Au2In3Ga intermetallic (#115)
functional: r2SCAN
spin polarisation of the current, negative for the minority spin: 0.00 %
lowest plasma frequency of any direction: 7.19 eV
highest plasma frequency of any direction: 7.24 eV
resistivity times mean free path: 12.2 10⁻¹⁶ Ω m²
resistivity times mean free path, along the best axis: 12.1 10⁻¹⁶ Ω m²
resistivity times mean free path, along the worst axis: 12.7 10⁻¹⁶ Ω m²

strontium iron oxide SrFe2O4 (#36), temperature: 300
functional: Boltzmann equation in PET-OMat, on a structure that the potential relaxed and DFT didn't
mean lattice thermal conductivity at 300 K by the Boltzmann equation in a learned potential: 1.03 W/(m K)
lattice thermal conductivity in its best direction at 300 K by the Boltzmann equation in a learned potential: 1.11 W/(m K)
lattice thermal conductivity in its worst direction at 300 K by the Boltzmann equation in a learned potential: 0.97 W/(m K)
ratio of the best direction's lattice thermal conductivity to the worst's at 300 K by the Boltzmann equation in a learned potential: 1.14
mean lattice thermal conductivity with one isotope of each element at 300 K by the Boltzmann equation in a learned potential: 1.03 W/(m K)
mean width of the phonons, as a share of their frequency, at 300 K by the Boltzmann equation in a learned potential: 7.22 %

PbTeO3 (#76)
functional: r2SCAN
shear modulus: 21 GPa
Young's modulus: 53 GPa

Ti2MoC2N (#194)
functional: r2SCAN
energy of formation: -1.04 eV per atom

calcium vanadium oxide CaV2O6 (#12), temperature: 300
functional: HSE06
lattice thermal conductivity in its best direction at 300 K by the Boltzmann equation in HSE06: 5.39 W/(m K)
mean lattice thermal conductivity with one isotope of each element at 300 K by the Boltzmann equation in HSE06: 3.35 W/(m K)
share of the heat-carrying phonons' scattering that is by four-phonon collisions at 300 K by the Boltzmann equation in HSE06: 30.7 %
free path beyond which half of the heat is carried at 300 K by the Boltzmann equation in HSE06: 3.8 nm
lattice thermal conductivity along a at 300 K by the Boltzmann equation in HSE06: 1.93 W/(m K)
lattice thermal conductivity along b at 300 K by the Boltzmann equation in HSE06: 5.39 W/(m K)

Lu2SeS2 (#71)
functional: r2SCAN+rVV10
bulk modulus: 59 GPa

Cu3S4 (Fd-3m), spin-orbit: if heavy
functional: r2SCAN with the coupling to phonons
Sommerfeld coefficient γ in r2SCAN, with any correction for spin-orbit coupling: 25.18 mJ/(mol K²)

titanium oxide TiO2 (#224)
functional: r2SCAN+rVV10
energy of formation: -3.14 eV per atom
expt.: TiO2 (tetragonal): formation enthalpy -945.4 kJ/mol (298 K)

Ag3HgVO4 (P1), carriers: electrons
functional: HSE06 with spin-orbit coupling where it matters, at 300 K
density-of-states mass of the electrons in HSE06: 0.94 mₑ

hafnium tin oxide HfSnO4 (#65)
functional: AMSET (on r2SCAN's bands)
mobility of electrons in the photodiode: 149.8 cm²/(V s)
mobility of holes in the photodiode: 13.7 cm²/(V s)

Ba6HfO8 (Fm-3m), temperature: 300
functional: Boltzmann equation in r2SCAN
mean lattice thermal conductivity at 300 K by the Boltzmann equation in r2SCAN: 1.84 W/(m K)
lattice thermal conductivity in its worst direction at 300 K by the Boltzmann equation in r2SCAN: 1.84 W/(m K)
ratio of the best direction's lattice thermal conductivity to the worst's at 300 K by the Boltzmann equation in r2SCAN: 1.00
mean width of the phonons, as a share of their frequency, in r2SCAN at 300 K: 5.6 %
share of the lattice thermal conductivity that is tunnelling between modes in r2SCAN at 300 K: 21 %

C15 TaCr2
functional: LDA
shear modulus: 80 GPa
Young's modulus: 220 GPa

scandium cobalt germanide ScCoGe (#189)
functional: r2SCAN
shear modulus: 75 GPa
Young's modulus: 185 GPa

yttrium mercury molybdenum oxide Y4HgMo3O16 (#13)
functional: r2SCAN
net moment: 0.00 μB per atom

CaBeGe (P-6m2)
functional: PBEsol
shear modulus: 48 GPa
Young's modulus: 115 GPa

CoAl2 intermetallic (#225), (111) surface, non-spin-polarized
functional: PBEsol
surface energy: 1.59 J/m²